First-principles data

gaseous HfCl(NH2)3⁺, doublet, cation of: triamidochlorohafnium
functional: ωB97X-D3(BJ)
widest N–Hf–N angle: 112 °